Computed values

compound & space group & system & theory & remark & result & measured \\
\hline
B2 C2 Ta3 & No. 194 & - & r2SCAN & - & E_f -0.69 eV/atom & - \\
Cl2 Cs2 K2 Pd1 Te2 & No. 55 & - & DD-r²SCANH with spin-orbit coupling & - & theoretical band gap 1.81 eV & - \\
Al6 Ca1 Li2 N8 Sr1 & No. 84 & - & r2SCAN & - & electronic dielectric permittivity εel (r2SCAN meta-GGA) 4.59 & - \\
Al2 P2 S1 Zn1 & No. 156 & - & a search for surface states (r²SCAN) & - & theoretical Eg(surface) 1.85 eV & - \\
Fe6 Na5 O12 & No. 2 & - & r²SCAN+U+rVV10 & the magnetic order is undecided & net magnetic moment μ 0.39 Bohr magnetons per atom & - \\
Ge11 O48 Sn12 Te1 & No. 65 & - & B3LYP & - & net magnetic moment μ 0.00 Bohr magnetons per atom & - \\
Ba1 O16 Ta6 & No. 38 & - & HSE06 & - & net magnetic moment μ 0.00 Bohr magnetons per atom & - \\
Co7Al22O40 & C2 & - & r2SCAN & - & E_f -2.86 eV/atom & - \\
F12 Mg3 Rh2 & No. 113 & - & r2SCAN & - & elastic shear modulus 28 GPa; Young's modulus 76 GPa & - \\
Mg2Sc2O5 & R-3m & - & r²SCAN+rVV10 & - & net magnetic moment μ 0.00 Bohr magnetons per atom & - \\
TiSnO2F4 & P-1 & - & HSE06 & - & theoretical band gap 5.33 eV & - \\
Gd1 S6 Sc1 Sr1 Zr1 & No. 26 & - & a learned potential, on slabs that it relaxed and DFT didn't & - & weighted surface energy ⟨γ⟩ from the Wulff construction (slabs optimised with an ML potential, not with DFT) 0.68 J/m²; percentage area of the dominant form in the equilibrium habit, from slabs optimised with a machine-learned interatomic potential and not DFT 30 %; flatness of the Wulff construction from slabs optimized with a machine-learned interatomic potential and not with DFT 1.3; equilibrium crystal shape (ECS) elongation from MLFF-relaxed slabs without DFT relaxation 1.21; Wulff shape sphericity (MLIP-relaxed slabs, no DFT relaxation) 0.88 & - \\
Ag1 Rb2 Se2 Te2 V1 & No. 43 & - & r²SCAN+rVV10 & - & net magnetic moment μ 0.00 Bohr magnetons per atom & - \\
Ba1 Ni3 O7 (0001) & No. 148 & slab: large & the study of adsorption in HSE06 (starting from r²SCAN's structures) & - & OH adsorption energy (HSE06) 2.60 eV & - \\
Mg4MnO4N & I4/mmm & - & r²SCAN+rVV10 & - & E_f -2.53 eV/atom & - \\
Bi1 Ir1 Mo3 O12 & No. 148 & - & r2SCAN & - & bulk modulus 22 GPa & - \\
Ba1 Ni1 O2 & No. 62 & - & r²SCAN+rVV10 & - & mass per unit volume 6.17 g cm⁻³; decomposition energy ΔEd (compound minus competing phases) -66 meV atom⁻¹; E_coh per atom 5.32 eV/atom & - \\
Hf1 Mn1 O24 Sc14 & No. 2 & - & r2SCAN & - & elastic shear modulus 83 GPa; Young's modulus 215 GPa & - \\
SmCoGe2 & Immm & (001) surface, no spin & r2SCAN & - & E_vac − EF 2.65 eV & - \\
Mg20PdZr9O40 & C2/m & - & r2SCAN & - & net magnetic moment μ 0.00 Bohr magnetons per atom & - \\
kesterite Cu2ZnSiS4 & No. 82 & - & r2SCAN & - & mass per unit volume 4.04 g cm⁻³; decomposition energy ΔEd (compound minus competing phases) -18 meV atom⁻¹; E_coh per atom 3.89 eV/atom & Cu2ZnSiS4 (wurtz-stannite, Pmn21): density 3.968 g/cm³ (300 K, X-ray) \\
As2 V1 (112) & No. 140 & slab: large & r2SCAN & - & r²SCAN adsorption energy of COOH -1.54 eV; r²SCAN adsorption energy of HCOO -2.54 eV; r2SCAN adsorption energy difference (COOH minus HCOO) 1.000 eV & - \\
Al3 Sb3 Te2 Zn2 & No. 44 & - & DD-r²SCANH with spin-orbit coupling & - & DD-r²SCANH Eg(min. direct) − Eg(fundamental) 0.18 eV & - \\
W3Ge & I4/mmm & - & r²SCAN+rVV10 & - & E_f 0.12 eV/atom & - \\